## YCuS<sub>2</sub> (P3m1, trigonal)
PBEsol results
static permittivity: 15.2

## orthorhombic CaVO3 (Pnma), at 8 GPa
SOGGA results
net moment: 0.05 μB per atom

## TaMnRhPt (Pmmm, orthorhombic), spiral order, spins rotating in 120° steps
LDA results
net moment: 0.00 μB per atom

## BeTl2GeTe4 (Fmm2)
LDA results
remark: doubtful: it includes the strain energy of another functional's geometry
energy relative to the I-42m order with 100% unlike pairs: 13.51 meV/atom

## scheelite-type BaWO4 (I41/a), -3.6% uniaxial strain along [001]
mBEEF results
calculated smallest direct gap: 5.137 eV

## Zn3Ga2Se6 (R3), +2% biaxial strain in the (10-10) plane
PET-MAD-S 1.6 (machine-learned potential) results
energy relative to the unstrained cell: 5.422 meV/atom
mean in-plane stress, positive in tension: 1.794 GPa

## Ti<sub>5</sub>Pt<sub>4</sub>Al (P4/mmm, tetragonal)
r2SCAN results
calculated band gap: 0.00 eV

## skippenite (Bi2Se2Te) (R-3m), +3.6% uniaxial strain along [0001]
r²SCAN+D3(BJ) results
mean electron mass: 0.16 electron masses

## Y<sub>6</sub>IrTeSe (P-62c, hexagonal)
r2SCAN results
energy of formation: -1.00 eV per atom

## CaTiP₂O₈ (C2/m)
PBEsol results
remark: doubtful
hole mass (harmonic mean over directions): 3.433 m_e

## Hf<sub>2</sub>Nb<sub>2</sub>CN (P3m1, trigonal)
MACE-MPA-0 (machine-learned potential) results
elastic constant C44: 68.46 GPa
Poisson's ratio (Hill average): 0.305
longitudinal speed of sound in a polycrystal: 5.491 km/s
transverse speed of sound in a polycrystal: 2.907 km/s
elastic Debye temperature: 392.4 K

## GeH<sub>3</sub>BCl<sub>5</sub>NSi (P2<sub>1</sub>/m, monoclinic), pressurized to 1 GPa
rVV10 results
calculated smallest direct gap: 4.749 eV